Simulation summary

The point defect Cl_Se in Al2TeSe4 (space group #87) (1 in 16) was studied in MS2 (remark: doubtful: it includes the strain energy of another functional's geometry), where its substitutional energy equals 0.21 eV.
The point defect Ti_Nb in β-Nb2C (1 in 18) was studied in DFT (r2SCAN), where its substitutional energy equals -0.08 eV.
Se substituting for B in NiB (space group Cmcm) (1 in 12) was studied in hybrid DFT (HSE06), where its substitutional energy equals 4.30 eV.
The point defect Ni_Fe in FeN2 (space group #58) (1 in 8) was studied in DFT (r2SCAN), where its substitutional energy equals -0.07 eV.
Within PET-OMat-S (machine-learned potential), the point defect Ag_Cu in CuCa4 (space group #9) (1 in 6) is found to have a substitutional energy of -0.55 eV.
In substituting for Al (site 2 of 3) in Ti4TaAl5 (space group P4/mmm) (1 in 20) was studied in PET-OMAD-S (machine-learned potential), where its substitutional energy equals 0.72 eV.
Within DFT-PBEsol, the point defect Al_Zn (next to 4 Ca and 4 Sr) in Zn2Ca3Sr (space group #99) (1 in 8) is found to have a substitutional energy of 0.11 eV.
Within DFT (r2SCAN), the point defect Zr_Bi in a sheet of Bi2MgTe4 (1 in 8) is found to have a substitutional energy of -1.29 eV.
Ag substituting for Rh in RhPtGe2 (space group Pmn21) (1 in 8) was studied in MACE-MPA-0 (machine-learned potential), where its substitutional energy equals 1.62 eV.
The point defect Cl_O (site 1 of 6) in NbTaO5 (space group #5) (1 in 20) was studied in optB88-vdW (remark: doubtful: it includes the strain energy of another functional's geometry), where its substitutional energy equals 3.98 eV.
The point defect Mn_Ge (site 1 of 5) in Ge7C (space group #25) (1 in 56) was studied in DFT (LDA) (remark: doubtful: it includes the strain energy of another functional's geometry), where its substitutional energy equals 1.74 eV.
The point defect Sn_Ga (next to 8 Ga, 2 Mg and 2 Zn) in Ga6ZnMg (space group #123) (1 in 24) was studied in DFT (LDA) (remark: doubtful: it includes the strain energy of another functional's geometry), where its substitutional energy equals 0.19 eV.
Within r2SCAN+D4, the point defect Li_Na in TlNaFr2Cl6 (space group #225) (1 in 4) is found to have a substitutional energy of 0.22 eV.
S substituting for O in BaBi2O6 (space group P-31m) (1 in 18) was studied in MACE-MPA-0 (machine-learned potential), where its substitutional energy equals 1.67 eV.
Zn substituting for In (6-fold site) in In3S4 (space group I41/amd) (1 in 12) was studied in r2SCAN+D3(BJ)-ATM, where its substitutional energy equals -0.63 eV.
The point defect Sb_As (next to 1 Al, 1 Ga and 2 In) in AlGaInAs3 (space group #5) (1 in 18) was studied in r2SCAN+rVV10 (remark: doubtful: it includes the strain energy of another functional's geometry), where its substitutional energy equals 0.72 eV.
Within DFT (LDA), the point defect N_C (next to 4 Si) in Ti2Si3C5 (space group #44) (1 in 25) (remark: doubtful: it includes the strain energy of another functional's geometry) is found to have a substitutional energy of -2.28 eV.
The point defect Sn_Bi in BiTi2 (space group #139) (1 in 10) was studied in DFT (LDA) (remark: doubtful: it includes the strain energy of another functional's geometry), where its substitutional energy equals -0.39 eV.
Within hybrid DFT (HSE06), the point defect Li_Cu in Ga2ZnCuLa (space group #119) (1 in 5) is found to have a substitutional energy of 0.03 eV.
Within MACE-MPA-0 (machine-learned potential), Ag substituting for In in Y2ZrInC (space group P4/mmm) (1 in 6) is found to have a substitutional energy of 1.22 eV.
Within PET-OMat-S (machine-learned potential), the point defect Pb_Sc (5-fold site) in Zn2Sc2O5 (space group #160) (1 in 8) is found to have a substitutional energy of 8.04 eV.
Within hybrid DFT (HSE06), Sn substituting for In in BaCa2Mg2In2 (space group R-3m) (1 in 8) (remark: doubtful: it includes the strain energy of another functional's geometry) is found to have a substitutional energy of -0.70 eV.
Ga substituting for Sn in ScPt2Sn (space group P63/mmc) (1 in 8) was studied in hybrid DFT (HSE06), where its substitutional energy equals -0.16 eV.
The point defect Y_In in thortveitite-type In2Ge2O7 (space group #12) (1 in 6) was studied in r2SCAN+rVV10, where its substitutional energy equals -5.64 eV.
The point defect S_Te in CuSc6Te2 (space group #189) (1 in 6) was studied in DFT (LDA) (remark: doubtful: it includes the strain energy of another functional's geometry), where its substitutional energy equals -0.75 eV.
Within DFT (r2SCAN), the point defect Mn_Al in AlB2 (space group #191) (1 in 24) (remark: doubtful) is found to have a substitutional energy of -0.90 eV.
The point defect Hg_Zn in AlZn2Ca5 (space group #69) (1 in 8) was studied in SevenNet-l3i5 (machine-learned potential), where its substitutional energy equals -0.67 eV.
The point defect Sb_Si in a sheet of SiTe2 (1 in 8) was studied in TM (remark: doubtful: it includes the strain energy of another functional's geometry), where its substitutional energy equals 1.02 eV.
Within DFT (r2SCAN), the point defect Li_Cu in Al6Cu2Ru (space group #164) (1 in 8) is found to have a substitutional energy of 1.25 eV.
Within r2SCAN+D4, the point defect Se_S in In2S3 (space group #167) (1 in 24) is found to have a substitutional energy of 0.37 eV.
The point defect Al_Sb (3-fold site) in Sb2AsS2 (space group #12) (1 in 12) was studied in optB88-vdW (remark: doubtful: it includes the strain energy of another functional's geometry), where its substitutional energy equals -0.37 eV.
Within MS-B86bl, the point defect Zn_Mg (site 4 of 5) in GaIn3Mg12 (space group #123) (1 in 48) (remark: doubtful: it includes the strain energy of another functional's geometry) is found to have a substitutional energy of 0.17 eV.